Simulation summary

Compound; Space group; System; Theory; Remark; Result
gas-phase ion-pair formation e⁻ + Zn(EtCp)2 → Zn(EtCp)⁺ + EtCp⁻ + e⁻; -; -; r2SCAN-D4//ωB97X-D3(BJ); not checked against measurements; thermodynamic threshold (T = 0 K) 8.33 eV
aqueous cleavage of the Ge-Ge bond of Ge(GeH3)(OH)2-GeH3 (a cluster model of germanium) by F⁻ with NH4⁺; -; associative route in 1 M pre-associated etchant with 3 extra explicit solvent waters; r2SCAN-D4/SMD//B3LYP-D4; this method missed its lab check; "Gibbs free energy of the reactant complex relative to the separated reactants at 25 °C 12.8 kJ mol⁻¹; ΔG‡(TS1) vs. separated reactants (Ge–F formation, 25 °C) 44.5 kJ mol⁻¹; free energy of intermediate 1 (adduct) at 25 °C with respect to the separated reactants 33.8 kJ mol⁻¹; G(TS2) − G(separated reactants) for the Ge–Ge bond-breaking step at 25 °C 104.4 kJ mol⁻¹; ΔG(IM2) relative to isolated reactants (bond cleaved, new group on central atom, T = 25 °C) 95.5 kJ mol⁻¹; ΔG‡ for H transfer via TS3 measured from the separated reactants at 25 °C 99.1 kJ mol⁻¹"
formation of the SH⁺ fragment ion via e⁻ + Y(SH) → Y + SH⁺ + 2e⁻ in the gas phase; -; -; r2SCAN-D4//ωB97X-D3(BJ); "not checked against measurements; an atom's spin-orbit lowering may be too small"; thermodynamic threshold (T = 0 K) 13.99 eV
Y/Ta co-substituted Pca2₁ Hf0.5Zr0.5O2 (Y on 6.25% of cation sites, Ta on 6.25% of cation sites); -; zero stress, single Hf14Zr14Y2Ta2O64 SQS, single domain, axis 1 ∥ long axis, axis 3 ∥ P (fluorite reference); DFT (LDA); not checked against measurements; "C11 406 GPa; C22 400 GPa; C33 380 GPa; C23 136 GPa; C13 131 GPa; C12 167 GPa"
fcc Cu(111)/hcp Ru(0001) (2 atomic layers)/fcc Cu(111) stack; -; listed from the bottom up, coherent, strained by up to 6.5%, close-packed rows parallel, the two leads aligned; DFT (r2SCAN); "an idealized interface; a layer is distorted or partly rebuilt"; "Ru–Cu interlayer distance (Cu on top) 2.32 angstrom; min. Ru-Cu bond distance (Ru to top Cu) 2.55 angstrom"
NiSi (nickel silicide); Pnma; randomly distributed H interstitials, 3.1 defects per 100 lattice sites; r2SCAN on PBEsol geometries; -; N(E_F) 0.25 states/(eV atom)
the reaction Al(N(CH3)3)* → Al* + N(CH3)3* on Rh(111) precovered with 11.9 AlF per nm²; -; 1.01 nm² cell; harmonic transition-state theory on optB88-vdW//rev-vdW-DF2; "the same calculation in rev-vdW-DF2 missed its lab check on clean surfaces' barriers; the layer rearranges into a higher form than its reference, and a lower one may exist; the search may have missed a lower arrangement of the layer; only an estimate, as no saddle converged"; "log10 of the forward rate constant in s⁻¹ at 200 °C 10.4; log10 of the forward rate constant in s⁻¹ at 300 °C 11.0; log10 of the forward rate constant in s⁻¹ at 400 °C 11.4; 300 °C reverse rate constant per site at unit coverages, log10(k/s⁻¹) 10.2"
H-terminated Si(001)-(2×1) under −3.0% biaxial strain; -; neutral Sb atom on Si's site, 2.22 nm² supercell; r2SCAN+rVV10; "this method missed its lab check; a state is metallic, and so sensitive to the k-mesh"; "segregation energy from the ninth atomic layer to the sixth atomic layer (negative if favourable) 0.01 eV; segregation energy from the ninth atomic layer to the top atomic layer, with that site's H gone to the gas as ½ H2 (negative if favourable) -1.30 eV"